DFT results

crystal & space group & method & result \\
\hline
Bi2GeS4 & Pnma, orthorhombic & r2SCAN+rVV10 and r2SCAN & electron Fröhlich parameter αe 0.781; electron-polaron binding energy Eb 22 meV; electron effective mass including polaronic renormalisation 0.37 m0 \\
aluminum phosphite & P63/m, hexagonal & r²SCAN & electron Fröhlich parameter αe 3.82; electron-polaron binding energy Eb 360 meV; electron effective mass including polaronic renormalisation 7.7 m0 \\
dithorium oxide phosphate & Cmce, orthorhombic & r²SCAN & electron Fröhlich parameter αe 5.63; hole polaron coupling constant (Froehlich alpha) 7.18 \\